According to r2SCAN+rVV10, a Pca2_1 Hf0.5Zr0.5O2 (011) slab in vacuum (8 cation layers) (P ∥ c, alt. Hf/Zr planes, O swapped for NH on both sides, 3 per side per 37 Å²) (remark: not checked against measurements; includes the effect of the field from its faces' net charge; it may have no barrier to the lower form; only metastable) has a surface excess stress per side of the slab, parallel to the 5.25 Å cell axis (negative if compressive) of 0.40 N/m and an absolute excess shear stress per surface along the 5.25 Å lattice vector of 0.23 N/m.